DFT results

When Y2O2IBr (space group C2/m) is calculated with LDA (remark: doubtful: it includes the strain energy of another functional's geometry), the energy of mixing from YOBr and YOI in the R-3m structure is -3.257 meV/atom.